GGA-PBEsol run on RbGaTe2 [P6_3/mmc, hexagonal] finished: mass density = 5.396 g/cm^3, average distance from each atom to its closest neighbor = 3.039 Å, a-axis length = 4.142 Å, c lattice constant = 17.00 Å, average distance from the Ga site to its 6 nearest neighbors = 2.849 Å
GGA-PBE run on InGaPAs [Pmm2], -1% biaxial strain in the (100) plane finished: a-axis length = 4.137 Å, lattice constant b = 4.097 Å, c lattice constant = 5.821 Å, mass density = 4.888 g/cm^3, average distance from each atom to its closest neighbor = 2.475 Å, smallest first-neighbour distance of phosphorus = 2.433 Å
GGA-PBE run on ordered WGe0.5Si1.5 [Amm2, orthorhombic], under uniaxial strain of +2% in the [100] direction finished: a-axis length = 4.699 Å, lattice constant b = 4.602 Å, c lattice constant = 7.945 Å, mass density = 10.14 g/cm^3, average distance from each atom to its closest neighbor = 2.621 Å, smallest first-neighbour distance of tungsten = 2.624 Å
GGA-PBE run on rock-salt ZrN [Fm-3m] finished: density of electronic states g(E) within roughly 0.2 eV on either side of the Fermi level = 0.339 states/eV per atom, mean magnitude of the group velocity on the Fermi surface = 10.01 10⁵ m/s
HSE06@PBE run on CsPbCl3 [Pm-3m, cubic], at the lattice parameters of CsPbBr3 finished: calculated energy band gap = 3.4 eV
r2SCAN+D3(BJ) run on ordered Hf0.8Zr0.2Se2 [P-3m1, trigonal], (0001) in-plane biaxial strain of -2.4%, no out-of-plane cell relaxation finished: average distance from each atom to its closest neighbor = 2.647 Å, smallest first-neighbour distance of selenium = 2.643 Å, maximum distance from Se to its first-shell neighbors = 2.663 Å
MACE-MPA-0 (machine-learned potential) run on ScZnGaO4 [R3m, rhombohedral] finished: formation energy from the elements = -2.5 eV atom⁻¹
PW91 run on MgScGaSnN4 [Pm, monoclinic], +2.4% biaxial strain parallel to (100) finished: strain energy per atom = 10.81 meV per atom, average in-plane stress (σ_xx + σ_yy)/2 (tensile > 0) = 4.887 GPa